DFT results

compound	space group	system	theory	remark	result
ordered Sn0.25Si0.75	C2	-	r²SCAN	-	mean distance from the Sn site to its 4 nearest neighbours 2.630 Å
BaCdSi2	Amm2	-	SevenNet-0 (machine-learned potential)	doubtful: it relaxed to a cell whose proportions differ from the given one's by over 8%; without LO-TO splitting	top optical phonon 329 cm⁻¹
PdGe (palladium monogermanide)	P6_3/mmc	-	GGA-PBEsol	doubtful	mean Fermi velocity 6.578 10⁵ m/s
w-BN	P63mc	+1.6% biaxial strain in the (11-20) plane	vdW-DF-cx	-	hole mass (harmonic mean over directions) 0.694 m_e; energy relative to the unstrained cell 9.699 meV/atom; mean in-plane stress, positive in tension 15.79 GPa